DFT results

Q: What does scalar-relativistic r2SCAN give for an isolated neutral Be–Ar atom pair (best candidate found for the electronic ground state)?
A: The energy of the HOMO with the atoms 0.7 Å apart is -2.49 eV, the energy of the HOMO with the atoms 0.8 Å apart is -3.78 eV, the energy of the HOMO with the atoms 0.9 Å apart is -3.84 eV, the energy of the HOMO with the atoms 1 Å apart is -3.82 eV, the energy of the HOMO with the atoms 1.1 Å apart is -3.78 eV and the energy of the HOMO with the atoms 1.2 Å apart is -3.75 eV.

Q: What does scalar-relativistic r2SCAN give for an isolated neutral Cu–Hf atom pair (best candidate found for the electronic ground state)?
A: The energy of the HOMO with the atoms 0.35 Å apart is -6.11 eV, the energy of the HOMO with the atoms 0.4 Å apart is -6.82 eV, the energy of the HOMO with the atoms 0.45 Å apart is -6.11 eV, the energy of the HOMO with the atoms 0.5 Å apart is -5.04 eV, the energy of the HOMO with the atoms 0.6 Å apart is -4.60 eV and the energy of the HOMO with the atoms 0.7 Å apart is -3.81 eV.

Task: estimate the scalar-relativistic r2SCAN result for an isolated neutral Mg–Ru atom pair (best candidate found for the electronic ground state).
Answer: energy of the HOMO with the atoms 1.8 Å apart -3.62 eV, energy of the HOMO with the atoms 2 Å apart -3.29 eV, energy of the HOMO with the atoms 2.2 Å apart -3.10 eV and energy of the HOMO with the atoms 2.4 Å apart -3.94 eV

Q: What does scalar-relativistic r2SCAN give for an isolated neutral Be–La atom pair (best candidate found for the electronic ground state)?
A: The energy of the HOMO with the atoms 0.4 Å apart is -1.37 eV, the energy of the HOMO with the atoms 0.45 Å apart is -2.96 eV, the energy of the HOMO with the atoms 0.5 Å apart is -2.91 eV, the energy of the HOMO with the atoms 0.6 Å apart is -2.69 eV, the energy of the HOMO with the atoms 0.7 Å apart is -2.93 eV and the energy of the HOMO with the atoms 0.8 Å apart is -3.38 eV.

Q: What does scalar-relativistic r2SCAN give for an isolated neutral Ag–Ba atom pair (best candidate found for the electronic ground state)?
A: The energy of the HOMO with the atoms 0.8 Å apart is -2.96 eV, the energy of the HOMO with the atoms 0.9 Å apart is -2.21 eV, the energy of the HOMO with the atoms 1 Å apart is -2.07 eV, the energy of the HOMO with the atoms 1.1 Å apart is -2.31 eV, the energy of the HOMO with the atoms 1.2 Å apart is -2.46 eV and the energy of the HOMO with the atoms 1.3 Å apart is -2.53 eV.

Task: estimate the scalar-relativistic r2SCAN result for an isolated neutral Os–Pb atom pair (best candidate found for the electronic ground state).
Answer: energy of the HOMO with the atoms 1.6 Å apart -4.74 eV, energy of the HOMO with the atoms 1.8 Å apart -4.78 eV, energy of the HOMO with the atoms 2 Å apart -4.78 eV, energy of the HOMO with the atoms 2.2 Å apart -4.52 eV and energy of the HOMO with the atoms 2.4 Å apart -4.38 eV

Task: estimate the scalar-relativistic r2SCAN result for an isolated neutral Mn–Au atom pair (best candidate found for the electronic ground state).
Answer: energy of the HOMO with the atoms 0.3 Å apart -6.21 eV, energy of the HOMO with the atoms 0.35 Å apart -5.86 eV, energy of the HOMO with the atoms 0.4 Å apart -4.32 eV, energy of the HOMO with the atoms 0.45 Å apart -4.41 eV, energy of the HOMO with the atoms 0.5 Å apart -4.38 eV and energy of the HOMO with the atoms 0.6 Å apart -5.27 eV

Q: What does scalar-relativistic r2SCAN give for an isolated neutral Li–Na atom pair (best candidate found for the electronic ground state)?
A: The energy of the HOMO with the atoms 0.05 Å apart is -4.97 eV, the energy of the HOMO with the atoms 0.07 Å apart is -4.87 eV, the energy of the HOMO with the atoms 0.1 Å apart is -4.84 eV, the energy of the HOMO with the atoms 0.125 Å apart is -4.70 eV, the energy of the HOMO with the atoms 0.15 Å apart is -4.50 eV and the energy of the HOMO with the atoms 0.2 Å apart is -4.07 eV.

Q: What does scalar-relativistic r2SCAN give for an isolated neutral Ar–Pt atom pair (best candidate found for the electronic ground state)?
A: The energy of the HOMO with the atoms 0.7 Å apart is -3.40 eV, the energy of the HOMO with the atoms 0.8 Å apart is -5.03 eV, the energy of the HOMO with the atoms 0.9 Å apart is -6.60 eV, the energy of the HOMO with the atoms 1 Å apart is -6.59 eV, the energy of the HOMO with the atoms 1.1 Å apart is -6.20 eV and the energy of the HOMO with the atoms 1.2 Å apart is -5.97 eV.

Q: What does scalar-relativistic r2SCAN give for an isolated neutral Ne–Rb atom pair (best candidate found for the electronic ground state)?
A: The energy of the HOMO with the atoms 1.1 Å apart is -2.48 eV, the energy of the HOMO with the atoms 1.2 Å apart is -2.47 eV, the energy of the HOMO with the atoms 1.3 Å apart is -2.45 eV, the energy of the HOMO with the atoms 1.4 Å apart is -2.41 eV, the energy of the HOMO with the atoms 1.5 Å apart is -2.38 eV and the energy of the HOMO with the atoms 1.6 Å apart is -2.36 eV.

Task: estimate the scalar-relativistic r2SCAN result for an isolated pair of neutral Br and Sb atoms (lowest electronic state found).
Answer: energy of the HOMO with the atoms 2.2 Å apart -5.14 eV and energy of the HOMO with the atoms 2.4 Å apart -5.48 eV

Q: What does scalar-relativistic r2SCAN give for an isolated pair of neutral Xe and Pt atoms (lowest electronic state found)?
A: The energy of the HOMO with the atoms 0.4 Å apart is -4.25 eV, the energy of the HOMO with the atoms 0.45 Å apart is -3.42 eV, the energy of the HOMO with the atoms 0.5 Å apart is -3.13 eV, the energy of the HOMO with the atoms 0.6 Å apart is -3.16 eV, the energy of the HOMO with the atoms 0.7 Å apart is -3.38 eV and the energy of the HOMO with the atoms 0.8 Å apart is -2.10 eV.

Task: estimate the scalar-relativistic r2SCAN result for an isolated pair of neutral Rb and Ta atoms (lowest electronic state found).
Answer: energy of the HOMO with the atoms 0.35 Å apart -3.59 eV, energy of the HOMO with the atoms 0.4 Å apart -4.14 eV, energy of the HOMO with the atoms 0.45 Å apart -4.12 eV, energy of the HOMO with the atoms 0.5 Å apart -4.85 eV, energy of the HOMO with the atoms 0.6 Å apart -4.78 eV and energy of the HOMO with the atoms 0.7 Å apart -4.68 eV

Q: What does scalar-relativistic r2SCAN give for an isolated pair of neutral He and La atoms (lowest electronic state found)?
A: The energy of the HOMO with the atoms 2.4 Å apart is -2.85 eV, the energy of the HOMO with the atoms 2.6 Å apart is -2.87 eV, the energy of the HOMO with the atoms 2.8 Å apart is -2.89 eV, the energy of the HOMO with the atoms 3 Å apart is -2.90 eV and the energy of the HOMO with the atoms 3.25 Å apart is -2.91 eV.

Task: estimate the scalar-relativistic r2SCAN result for an isolated neutral Fe–Co atom pair (best candidate found for the electronic ground state).
Answer: energy of the HOMO with the atoms 0.25 Å apart -6.33 eV, energy of the HOMO with the atoms 0.3 Å apart -4.76 eV, energy of the HOMO with the atoms 0.35 Å apart -3.45 eV, energy of the HOMO with the atoms 0.4 Å apart -4.28 eV, energy of the HOMO with the atoms 0.45 Å apart -4.30 eV and energy of the HOMO with the atoms 0.5 Å apart -4.80 eV

Task: estimate the scalar-relativistic r2SCAN result for an isolated neutral Se–Kr atom pair (best candidate found for the electronic ground state).
Answer: energy of the HOMO with the atoms 0.3 Å apart -3.87 eV, energy of the HOMO with the atoms 0.35 Å apart -4.06 eV, energy of the HOMO with the atoms 0.4 Å apart -2.65 eV, energy of the HOMO with the atoms 0.45 Å apart -3.60 eV, energy of the HOMO with the atoms 0.5 Å apart -4.07 eV and energy of the HOMO with the atoms 0.6 Å apart -3.61 eV